{"compound": "C15H15NO3", "space_group": "P21", "method": "r2SCAN+rVV10", "energy of formation [eV per atom]": -0.18}